Simulation summary

At the BEEF-vdW level, cubic Sc$_4$Ni$_3$Mg [#229] shows an enthalpy of formation of -0.3 eV atom⁻¹.
According to optB88-vdW, trigonal Ga$_2$LaGe$_2$ [#164] has a density of states within about 0.2 eV of the Fermi energy of 0.373 states/eV per atom.
At the PET-MAD-S 1.6 (machine-learned potential) level, Ga5N4Sb [R3m] (remark: without LO-TO splitting) shows an ω$_{max}$(Γ) of 696 cm⁻¹.
At the DFT (PBEsol) level, tetragonal In$_4$PN$_2$Sb [#115] shows a V/N of 22 A^3/atom.
At the RPA@r2SCAN level, hexagonal BeLiAs [#194] shows an enthalpy of formation of -0.6 eV atom⁻¹.
At the TM level, monoclinic MgAu$_2$SiO$_4$ [#12] shows an enthalpy of formation of -1.7 eV atom⁻¹.
At the WC level, cubic Ag$_7$Si [#225] shows an enthalpy of formation of 0.1 eV atom⁻¹.
According to PBEsol+DMFT, rhombohedral NbSi$_3$C$_4$ [#160] has a largest long-lived d-shell local moment in the paramagnetic state of 0.155 μB, a largest instantaneous d-shell magnetic moment of 1.630 μB and a quasiparticle mass enhancement 1/Z of 1.076.
According to r2SCAN+D3(BJ)+SOC, orthorhombic MgHgCd$_2$S$_4$ [#25] has a calculated E$_g$ of 1.4 eV.
According to HSE06 hybrid DFT, tetragonal ZnAgCuPt [#99] has a single-crystal elastic constant C13 of 118.0 GPa, a single-crystal elastic constant C33 of 136.1 GPa, a single-crystal elastic constant C44 of 76.39 GPa, a Poisson's ratio from the Hill-averaged bulk and shear moduli of 0.343, a longitudinal wave velocity of the polycrystalline aggregate of 3.925 km/s and a polycrystalline shear wave velocity of 1.917 km/s.
According to r2SCAN meta-GGA, rhombohedral Al$_4$Ga$_3$InSb$_8$ [#160] has a polycrystalline shear wave velocity of 2.543 km/s and a Debye temperature derived from elastic moduli of 270.8 K.
At the HSE06 hybrid DFT level, trigonal RhSrKF$_6$ [#149] ((11$\bar{2}$0) in-plane biaxial strain of +0.5%) shows a calculated E$_g$ of 4.5 eV.